Simulation summary

Ge2SbBiSe5 (space group P3m1), sheet, 1 layer by rev-vdW-DF2 → cleavage energy E$_{cl}$ 0.32 J m⁻²
molysite (FeCl3) (space group R-3), sheet, 1 layer by optB88-vdW (remark: not the ground state) → cleavage energy E$_{cl}$ 0.31 J m⁻²
Sn$_2$S$_2$SeTe (space group Cm), ultrathin sheet, 1 layer by rVV10 → cleavage energy E$_{cl}$ 0.37 J m⁻²
Ge$_2$AsP (space group Cm), ultrathin sheet, 2 layers by PBE+D3(BJ) → cleavage energy E$_{cl}$ 0.52 J m⁻²
CaMg$_2$I$_6$ (space group C2/m), ultrathin sheet, 1 layer by PBE+D3(BJ) → cleavage energy E$_{cl}$ 0.21 J m⁻²
Bi$_3$SbTe$_6$ (space group Cm), ultrathin sheet, 1 layer by PET-MAD-S 1.6+D3(BJ) (machine-learned potential) → cleavage energy E$_{cl}$ 0.33 J m⁻²
aluminium trichloride (space group C2/m), ultrathin sheet, 1 layer by PBE+D3(BJ) → cleavage energy E$_{cl}$ 0.18 J m⁻²
YBi$_2$SbS$_6$ (space group Cm), ultrathin sheet, 1 layer by PET-OMAD-S+D3(BJ) (machine-learned potential) → cleavage energy E$_{cl}$ 0.52 J m⁻²
WMo3S8 (space group Cm), sheet, 2 layers by PBE+D3(BJ) → cleavage energy E$_{cl}$ 0.56 J m⁻²
W$_4$MoS$_{10}$ (space group Cm), ultrathin sheet, 1 layer by PBE+D3(BJ) → cleavage energy E$_{cl}$ 0.54 J m⁻²
SnGeS$_2$Se$_2$ (space group Cm), ultrathin sheet, 1 layer by PET-MAD-S 1.6+D3(BJ) (machine-learned potential) → cleavage energy E$_{cl}$ 0.32 J m⁻²
boron nitride (space group P-6m2), ultrathin sheet, 3 layers by DFT (LDA) → cleavage energy E$_{cl}$ 0.16 J m⁻²
PbCdI₄ (space group P2/m, #10), 2D form, layer count 1 by PBE+D3(BJ) → cleavage energy E$_{cl}$ 0.21 J m⁻²
Nb2CS2 (space group R-3m), sheet, 2 layers by r²SCAN+D3(BJ) → cleavage energy E$_{cl}$ 0.51 J m⁻²
CdSn3O4 (space group Amm2), sheet, 2 layers by DFT (LDA) → cleavage energy E$_{cl}$ 0.61 J m⁻²
InSbTe$_3$ (space group R3m), ultrathin sheet, 1 layer by PBE+D3(BJ) → cleavage energy E$_{cl}$ 0.46 J m⁻²
O1-nickel(IV) oxide, ultrathin sheet, 1 layer by PBE+D3(BJ) → cleavage energy E$_{cl}$ 0.32 J m⁻²
2H-stannic sulfide (space group P-3m1), ultrathin sheet, 1 layer by PBE+D3(BJ) → cleavage energy E$_{cl}$ 0.32 J m⁻²
In$_3$GaSe$_4$ (space group Pm), ultrathin sheet, 1 layer by PBE+D3(BJ) → cleavage energy E$_{cl}$ 0.30 J m⁻²
Ge$_2$SbInS$_5$ (space group P3m1), ultrathin sheet, 2 layers by rVV10 → cleavage energy E$_{cl}$ 0.40 J m⁻²
TaWS$_4$ (space group Pm), ultrathin sheet, 1 layer by rev-vdW-DF2 → cleavage energy E$_{cl}$ 0.43 J m⁻²
Mo$_2$SSe$_3$ (space group Cm), ultrathin sheet, 3 layers by PBE+D3(BJ) → cleavage energy E$_{cl}$ 0.57 J m⁻²
γ-GaSe (space group R3m), sheet, 4 layers by PBE+D3(BJ) → cleavage energy E$_{cl}$ 0.31 J m⁻²
HfSnS$_2$Se$_2$ (space group Pm), ultrathin sheet, 2 layers by PET-OMat-S+D3(BJ) (machine-learned potential) → cleavage energy E$_{cl}$ 0.35 J m⁻²
ZrTiSe$_2$Te$_2$ (space group Pm), ultrathin sheet, 2 layers by PBE+D3(BJ) → cleavage energy E$_{cl}$ 0.55 J m⁻²
NbOBrI (space group C2), sheet, 1 layer by PBE+D3(BJ) → cleavage energy E$_{cl}$ 0.28 J m⁻²
diarsenic triselenide (space group C2/m), ultrathin sheet, 2 layers by SevenNet-l3i5+D3(BJ) (machine-learned potential) → cleavage energy E$_{cl}$ 0.44 J m⁻²
In3GaS4 (space group Cm), sheet, 2 layers by DFT (LDA) → cleavage energy E$_{cl}$ 0.24 J m⁻²
BiSbS3 (space group Cm), sheet, 1 layer by PET-OMAD-S+D3(BJ) (machine-learned potential) → cleavage energy E$_{cl}$ 0.59 J m⁻²
LaBiO$_2$I$_2$ (space group P4mm), ultrathin sheet, 3 layers by r²SCAN+rVV10 → cleavage energy E$_{cl}$ 0.31 J m⁻²
Pt2SSe3 (space group Pm), sheet, 1 layer by optB88-vdW → cleavage energy E$_{cl}$ 0.42 J m⁻²
SiS2 (space group P42/nmc), sheet, 4 layers by PBE+D3(BJ) → cleavage energy E$_{cl}$ 0.33 J m⁻²